DFT results

a (100)-oriented xenotime-type ScAsO4 surface was studied in r²SCAN, where its specific surface energy equals 0.69 J m⁻².